Relaxed structures from a DFT study of S on C's site at the Si core of the 30° Shockley partial in SiC (F-43m)

They can include metastable forms and reference structures, such as a clean host or a free molecule. Learned potentials proposed many of the starting structures, and made any amorphous part.

The defect in the dipole's cell (C287SSi288), relaxed in r2SCAN:
576
Lattice="16.4965 -15.1155 0.7512 15.6266 15.1155 -0.6638 0 0 12.3218" pbc="T T T"
C 9.6 7.232 -0.275
Si 20.353 5.342 -0.166
C 20.335 7.223 -0.171
Si 11.383 7.859 -0.192
Si 22.107 7.859 -0.227
C 11.418 9.751 -0.169
C 16.859 2.184 -0.055
Si 13.262 2.783 -0.091
Si 18.625 2.818 -0.08
C 13.199 4.683 -0.143
C 18.577 4.71 -0.124
Si 15.01 5.017 -0.119
S 14.982 7.223 -0.135
Si 17.058 7.948 -0.127
C 16.79 9.768 -0.103
Si 13.205 10.385 -0.106
Si 18.582 10.387 -0.123
C 18.576 12.26 -0.069
Si 11.665 0.288 0.041
C 13.264 12.267 -0.036
Si 15.065 12.899 -0.017
C 9.971 -0.367 0.116
Si 9.99 -2.254 0.23
Si 20.633 -2.191 0.178
C 22.516 -5.333 0.316
C 24.319 -2.759 0.332
Si 8.258 -4.815 0.367
Si 24.31 -4.681 0.386
C 8.274 -2.995 0.361
C 6.468 -5.391 0.454
Si 4.715 -2.225 0.549
Si 26.146 -2.17 0.652
C 4.737 -0.332 0.659
Si 3.049 0.322 0.745
C 31.682 -0.321 0.846
Si 29.928 0.321 0.898
C 3.236 2.212 0.914
C 26.303 -0.283 0.956
Si 5.057 2.822 0.974
Si 26.523 2.896 1.138
C 5.096 4.714 1.056
C 26.546 4.767 1.17
Si 6.9 5.321 1.188
Si 8.695 7.877 1.238
C 7.368 -0.501 1.26
C 8.783 2.145 1.317
C 24.752 2.349 1.258
C 10.521 4.7 1.328
Si 22.999 5.388 1.287
C 22.99 7.256 1.298
Si 10.56 2.806 1.387
Si 21.274 2.844 1.402
C 15.919 4.681 1.449
C 21.24 4.727 1.366
Si 12.3 5.324 1.389
Si 17.694 5.327 1.421
C 12.269 7.223 1.376
C 17.692 7.219 1.431
Si 19.476 7.856 1.391
C 19.441 9.736 1.404
C 14.096 9.779 1.446
C 23.087 -0.308 1.491
C 14.18 2.183 1.476
C 19.518 2.202 1.466
Si 15.959 2.785 1.485
Si 15.897 10.383 1.459
C 15.934 12.264 1.512
Si 17.723 12.901 1.501
C 12.523 -0.331 1.619
C 17.847 -0.324 1.584
Si 9.001 0.269 1.571
Si 14.278 0.296 1.586
Si 19.601 0.315 1.55
Si 24.726 0.53 1.593
C 14.401 -12.9 1.693
Si 16.184 -12.27 1.672
C 16.23 -10.381 1.731
Si 18.017 -9.754 1.742
Si 16.22 -4.722 1.738
C 16.174 -2.838 1.688
Si 12.61 -2.214 1.706
Si 17.943 -2.208 1.684
Si 13.938 7.959 1.662
Si 12.691 -9.736 1.78
C 12.692 -7.856 1.798
C 18.03 -7.865 1.764
Si 14.466 -7.232 1.766
Si 19.817 -7.239 1.799
C 14.447 -5.349 1.753
C 19.809 -5.348 1.78
Si 10.891 -4.735 1.817
Si 21.594 -4.712 1.827
C 10.855 -2.854 1.782
C 21.556 -2.824 1.762
Si 7.363 -2.302 1.842
Si 23.331 -2.158 1.784
C 23.41 -7.885 1.916
Si 9.142 -7.247 1.898
C 9.128 -5.379 1.91
C 25.215 -5.329 1.962
Si 5.588 -4.758 2.012
C 5.593 -2.889 2.038
Si 27.014 -4.718 2.114
Si 5.799 0.277 2.116
C 27.064 -2.829 2.187
Si 28.877 -2.208 2.263
C 2.189 -0.323 2.279
Si 0.441 0.318 2.328
C 29.029 -0.317 2.416
Si 27.294 0.327 2.505
C 5.988 2.155 2.505
C 27.378 2.227 2.647
Si 25.663 5.387 2.733
Si 7.816 2.746 2.781
Si 23.891 2.948 2.826
C 7.809 4.665 2.764
C 23.879 4.801 2.816
Si 9.6 5.317 2.842
C 9.591 7.229 2.81
C 22.165 2.224 2.942
C 13.219 4.706 2.939
Si 20.352 5.344 2.916
C 20.34 7.228 2.918
Si 11.371 7.862 2.915
Si 22.11 7.868 2.857
C 11.408 9.758 2.916
Si 22.224 0.331 3.042
C 11.482 2.183 2.966
C 16.864 2.184 3.032
Si 13.266 2.809 2.995
Si 18.627 2.824 3.002
C 18.581 4.711 2.958
Si 15.002 5.323 2.973
C 14.993 7.22 2.98
Si 16.78 7.855 2.966
C 16.779 9.741 2.98
Si 13.196 10.398 2.999
Si 18.567 10.372 2.963
C 18.601 12.26 3.009
C 15.194 -0.326 3.129
C 20.487 -0.312 3.118
Si 11.587 0.3 3.134
Si 16.95 0.298 3.113
C 13.253 12.279 3.053
Si 15.056 12.905 3.069
C 17.059 -12.903 3.202
Si 18.855 -12.273 3.213
C 13.512 -2.842 3.246
C 18.855 -2.836 3.248
Si 15.274 -2.211 3.217
C 9.791 -0.343 3.216
Si 13.528 -12.263 3.253
C 13.567 -10.375 3.304
C 18.904 -10.383 3.283
Si 20.7 -9.762 3.337
Si 15.347 -9.748 3.281
C 15.355 -7.861 3.302
Si 17.135 -7.236 3.301
C 11.788 -5.358 3.342
C 17.12 -5.349 3.287
Si 13.554 -4.725 3.294
Si 18.902 -4.722 3.303
Si 9.946 -2.219 3.315
Si 20.629 -2.197 3.263
C 10.035 -7.865 3.411
C 20.718 -7.866 3.353
Si 11.805 -7.235 3.351
Si 22.511 -7.239 3.429
C 22.519 -5.329 3.395
C 24.329 -2.748 3.409
C 6.462 -5.374 3.537
Si 8.224 -4.734 3.455
Si 24.314 -4.676 3.465
C 8.181 -2.817 3.454
Si 4.77 -2.241 3.625
Si 26.175 -2.183 3.731
C 4.947 -0.348 3.715
Si 3.147 0.306 3.809
C 31.654 -0.318 3.932
C 26.419 -0.315 4.048
Si 29.905 0.323 3.989
Si 24.773 0.528 3.957
C 3.259 2.199 3.988
Si 5.072 2.811 4.048
C 5.101 4.708 4.13
Si 26.537 2.904 4.223
C 24.782 2.343 4.343
C 26.552 4.772 4.251
Si 6.901 5.32 4.264
Si 8.691 7.877 4.323
C 8.75 2.127 4.417
C 10.514 4.693 4.408
C 21.238 4.728 4.448
Si 22.997 5.391 4.375
C 12.295 7.222 4.448
C 22.99 7.257 4.379
C 14.184 2.192 4.55
C 19.515 2.203 4.547
Si 10.549 2.796 4.471
Si 21.27 2.845 4.485
C 15.907 4.706 4.508
Si 12.302 5.329 4.468
Si 17.679 5.338 4.494
C 17.663 7.222 4.491
Si 14.077 7.858 4.512
Si 19.439 7.85 4.466
C 14.103 9.748 4.516
C 19.432 9.728 4.485
Si 15.891 10.376 4.534
C 23.197 -0.272 4.596
Si 14.284 0.305 4.644
Si 19.59 0.316 4.641
Si 15.953 2.819 4.557
C 15.935 12.262 4.585
Si 17.723 12.898 4.57
C 12.533 -0.329 4.667
C 17.84 -0.325 4.669
C 14.394 -12.899 4.775
Si 16.179 -12.268 4.754
C 16.228 -10.38 4.812
Si 18.015 -9.751 4.823
C 18.03 -7.862 4.845
Si 14.467 -7.231 4.848
C 14.447 -5.348 4.836
Si 16.22 -4.721 4.821
C 10.857 -2.858 4.837
C 16.173 -2.838 4.772
C 21.573 -2.81 4.841
Si 12.611 -2.214 4.774
Si 17.941 -2.208 4.766
Si 8.928 0.262 4.824
Si 12.695 -9.733 4.862
C 12.694 -7.854 4.881
Si 19.818 -7.236 4.88
C 19.813 -5.344 4.86
Si 10.892 -4.737 4.884
Si 21.6 -4.705 4.907
Si 23.36 -2.14 4.871
C 23.407 -7.886 4.995
Si 9.142 -7.249 4.96
C 9.129 -5.382 4.956
C 25.21 -5.328 5.044
Si 5.577 -4.768 5.102
Si 7.338 -2.296 5.104
Si 27.009 -4.719 5.2
C 5.578 -2.901 5.151
C 27.057 -2.828 5.283
C 2.201 -0.323 5.323
Si 28.869 -2.197 5.357
Si 0.449 0.318 5.385
Si 5.721 0.292 5.368
C 29.003 -0.307 5.521
Si 27.247 0.342 5.606
C 5.955 2.179 5.604
C 7.34 -0.49 5.682
C 27.377 2.234 5.733
C 7.805 4.674 5.846
Si 25.659 5.389 5.812
Si 7.796 2.761 5.871
Si 23.897 2.906 5.895
C 23.884 4.778 5.891
Si 9.602 5.324 5.92
C 9.597 7.232 5.885
Si 22.098 7.859 5.934
C 11.5 2.187 6.045
C 22.162 2.225 6.016
C 13.223 4.71 6.017
C 18.574 4.713 6.037
Si 15.004 5.328 6.039
Si 20.345 5.344 5.995
C 14.99 7.221 6.028
C 20.327 7.223 5.99
Si 11.39 7.853 5.969
Si 16.774 7.852 6.034
C 11.417 9.752 5.992
Si 18.551 10.361 6.039
Si 22.258 0.343 6.104
C 16.857 2.193 6.106
Si 13.276 2.823 6.069
Si 18.621 2.826 6.081
C 16.773 9.736 6.059
Si 13.213 10.383 6.054
C 18.569 12.247 6.091
C 13.263 12.271 6.125
Si 15.064 12.901 6.145
C 15.176 -0.322 6.211
C 20.505 -0.307 6.181
Si 11.669 0.3 6.202
Si 16.94 0.305 6.191
C 17.062 -12.903 6.276
Si 13.527 -12.263 6.338
Si 18.859 -12.274 6.288
C 13.502 -2.837 6.327
C 18.859 -2.835 6.326
Si 15.267 -2.208 6.297
Si 20.633 -2.191 6.338
C 9.975 -0.362 6.276
C 13.568 -10.375 6.386
C 18.905 -10.385 6.358
Si 20.701 -9.767 6.414
Si 15.347 -9.748 6.362
C 15.356 -7.862 6.383
C 20.717 -7.869 6.432
Si 11.801 -7.23 6.431
Si 17.136 -7.235 6.382
C 11.779 -5.35 6.423
C 17.122 -5.349 6.368
Si 13.55 -4.721 6.375
Si 18.904 -4.721 6.383
Si 9.99 -2.251 6.391
C 10.028 -7.852 6.491
Si 22.509 -7.241 6.508
C 22.514 -5.333 6.476
Si 8.256 -4.815 6.528
Si 24.307 -4.68 6.547
C 8.275 -2.994 6.522
C 24.318 -2.758 6.493
C 6.466 -5.392 6.615
Si 4.707 -2.233 6.71
Si 26.144 -2.168 6.813
C 4.735 -0.337 6.82
Si 3.048 0.32 6.906
C 31.682 -0.319 7.007
C 26.301 -0.281 7.116
Si 29.927 0.324 7.059
C 3.236 2.211 7.075
Si 5.057 2.822 7.135
C 5.095 4.714 7.217
Si 26.523 2.897 7.299
C 26.546 4.767 7.331
Si 6.899 5.321 7.348
C 7.369 -0.501 7.42
C 24.752 2.35 7.419
Si 22.999 5.388 7.447
Si 8.691 7.877 7.393
C 8.784 2.146 7.477
Si 10.562 2.81 7.544
C 10.521 4.702 7.486
C 21.239 4.727 7.525
Si 12.304 5.335 7.533
C 12.296 7.227 7.517
C 22.991 7.255 7.455
Si 14.078 7.862 7.538
Si 19.439 7.851 7.536
C 14.182 2.192 7.632
C 19.519 2.202 7.624
Si 15.951 2.819 7.628
Si 21.274 2.844 7.562
C 15.905 4.706 7.585
Si 17.678 5.338 7.579
C 17.663 7.222 7.567
C 19.434 9.731 7.561
C 14.104 9.75 7.587
Si 15.89 10.375 7.602
C 17.848 -0.325 7.741
C 23.087 -0.308 7.652
Si 9.001 0.27 7.732
Si 14.28 0.306 7.744
Si 19.602 0.316 7.71
C 15.933 12.262 7.672
Si 17.72 12.897 7.659
Si 16.185 -12.27 7.833
C 16.174 -2.838 7.848
Si 17.944 -2.208 7.843
C 12.525 -0.327 7.779
Si 24.726 0.531 7.754
C 14.401 -12.899 7.854
C 16.23 -10.381 7.892
Si 18.016 -9.754 7.903
Si 12.691 -9.735 7.941
C 18.03 -7.865 7.925
Si 14.466 -7.232 7.927
C 14.447 -5.349 7.914
C 19.809 -5.349 7.941
Si 16.221 -4.722 7.898
C 10.856 -2.853 7.942
C 21.556 -2.824 7.923
Si 12.611 -2.211 7.867
Si 23.331 -2.157 7.945
C 12.692 -7.856 7.959
Si 19.816 -7.239 7.96
Si 10.891 -4.734 7.977
Si 21.594 -4.712 7.988
Si 7.36 -2.302 8.002
C 23.406 -7.885 8.075
Si 9.141 -7.247 8.057
C 9.128 -5.379 8.07
C 25.212 -5.327 8.121
Si 5.58 -4.762 8.17
C 5.591 -2.892 8.199
Si 27.012 -4.716 8.267
C 27.062 -2.826 8.346
Si 5.798 0.275 8.275
Si 28.875 -2.203 8.419
C 2.189 -0.325 8.439
Si 0.442 0.318 8.489
C 29.028 -0.313 8.576
Si 27.293 0.329 8.666
C 5.987 2.154 8.665
C 27.377 2.229 8.808
Si 7.815 2.746 8.94
C 7.809 4.665 8.925
Si 25.663 5.387 8.893
Si 23.891 2.949 8.987
C 23.879 4.801 8.977
Si 9.599 5.318 8.996
C 9.589 7.23 8.96
Si 11.37 7.863 9.025
Si 22.108 7.868 9.009
C 11.482 2.183 9.127
C 22.165 2.224 9.102
Si 13.265 2.809 9.148
C 13.218 4.706 9.097
C 18.58 4.711 9.115
Si 15.001 5.323 9.107
Si 20.351 5.343 9.072
C 14.992 7.219 9.076
C 20.339 7.228 9.061
Si 16.779 7.855 9.1
C 16.778 9.741 9.137
C 11.408 9.759 9.068
Si 13.196 10.399 9.109
Si 18.566 10.371 9.116
Si 22.223 0.331 9.202
C 16.864 2.183 9.176
Si 18.627 2.823 9.158
C 13.253 12.279 9.203
C 18.601 12.26 9.169
Si 15.056 12.905 9.224
C 15.194 -0.327 9.287
C 20.487 -0.312 9.279
Si 11.587 0.3 9.294
Si 16.95 0.297 9.266
C 17.059 -12.903 9.363
Si 13.528 -12.263 9.414
Si 18.855 -12.273 9.374
C 18.904 -10.383 9.444
Si 15.347 -9.748 9.442
C 17.12 -5.349 9.448
C 13.512 -2.842 9.406
C 18.855 -2.836 9.409
Si 15.275 -2.211 9.376
Si 20.629 -2.197 9.424
C 9.791 -0.343 9.377
C 13.567 -10.374 9.465
Si 20.7 -9.762 9.498
C 15.355 -7.861 9.463
C 20.718 -7.866 9.514
Si 11.805 -7.235 9.511
Si 17.135 -7.236 9.462
C 11.788 -5.358 9.502
Si 13.554 -4.725 9.454
Si 18.902 -4.723 9.464
Si 9.946 -2.219 9.475
C 10.035 -7.865 9.571
Si 22.511 -7.239 9.589
C 22.518 -5.329 9.557
Si 8.223 -4.735 9.613
Si 24.313 -4.676 9.625
C 8.181 -2.817 9.614
C 24.328 -2.748 9.57
C 6.461 -5.374 9.694
Si 4.77 -2.241 9.785
Si 26.175 -2.183 9.89
C 4.947 -0.348 9.876
Si 3.147 0.306 9.968
C 31.654 -0.319 10.093
Si 29.905 0.323 10.149
Si 24.773 0.529 10.118
C 3.26 2.199 10.149
C 26.419 -0.315 10.209
Si 5.072 2.812 10.208
C 5.101 4.709 10.291
Si 26.537 2.904 10.384
C 26.551 4.772 10.412
Si 6.902 5.32 10.425
Si 13.931 7.959 10.381
C 24.781 2.343 10.504
Si 22.997 5.391 10.535
C 22.989 7.257 10.536
Si 8.695 7.877 10.478
C 8.748 2.126 10.577
Si 10.545 2.792 10.628
Si 21.269 2.845 10.644
C 10.512 4.691 10.567
C 15.92 4.68 10.644
C 21.237 4.729 10.606
Si 12.295 5.32 10.612
C 12.26 7.219 10.587
C 17.69 7.219 10.628
Si 19.473 7.854 10.609
C 19.439 9.733 10.641
C 14.181 2.182 10.706
C 19.515 2.202 10.705
Si 15.961 2.783 10.702
Si 17.693 5.327 10.653
C 14.096 9.775 10.658
Si 15.898 10.383 10.678
C 15.935 12.263 10.744
Si 17.725 12.902 10.727
C 12.531 -0.334 10.828
C 17.839 -0.325 10.826
C 23.196 -0.272 10.757
Si 14.283 0.296 10.802
Si 19.59 0.315 10.801
C 14.394 -12.899 10.936
Si 16.179 -12.268 10.914
C 16.172 -2.838 10.932
Si 12.61 -2.217 10.935
Si 17.941 -2.209 10.926
C 16.228 -10.38 10.973
Si 18.015 -9.751 10.984
Si 12.694 -9.733 11.023
C 12.693 -7.854 11.042
C 18.03 -7.862 11.006
Si 14.466 -7.231 11.008
Si 19.818 -7.235 11.041
C 14.447 -5.348 10.997
C 19.813 -5.343 11.021
Si 10.892 -4.739 11.044
Si 16.22 -4.722 10.981
C 10.856 -2.86 10.997
C 21.573 -2.81 11.002
Si 23.36 -2.14 11.033
Si 8.927 0.261 10.984
Si 9.141 -7.249 11.119
C 9.129 -5.383 11.116
Si 21.601 -4.705 11.068
C 23.41 -7.886 11.155
C 25.213 -5.329 11.204
Si 5.585 -4.764 11.26
C 5.58 -2.898 11.312
Si 7.34 -2.295 11.264
Si 27.01 -4.72 11.353
C 27.058 -2.83 11.442
Si 28.87 -2.201 11.512
C 2.201 -0.321 11.483
Si 0.449 0.318 11.546
Si 5.722 0.294 11.528
C 29.005 -0.311 11.681
C 7.339 -0.489 11.844
Si 27.248 0.34 11.767
C 5.956 2.18 11.764
C 27.377 2.232 11.894
Si 7.796 2.761 12.032
C 7.807 4.675 12.007
Si 25.658 5.389 11.973
Si 23.896 2.906 12.056
C 23.883 4.779 12.052
Si 9.604 5.324 12.081
C 11.489 2.174 12.205
C 22.161 2.226 12.178
C 20.504 -0.306 12.343
Si 22.258 0.343 12.265
C 17.062 -12.903 12.437
Si 18.859 -12.274 12.448
C 15.176 -0.325 12.372
Si 16.942 0.297 12.352
Si 13.527 -12.263 12.499
C 13.568 -10.375 12.547
C 18.905 -10.384 12.519
Si 15.346 -9.748 12.523
C 15.356 -7.862 12.544
Si 17.136 -7.235 12.543
C 17.122 -5.348 12.529
Si 13.549 -4.722 12.536
Si 18.903 -4.721 12.544
C 13.502 -2.839 12.488
C 18.858 -2.834 12.488
Si 15.267 -2.211 12.458
Si 20.702 -9.767 12.575
C 20.719 -7.869 12.593
Si 11.8 -7.231 12.592
C 11.778 -5.351 12.584
C 10.026 -7.853 12.652
Si 22.512 -7.241 12.669
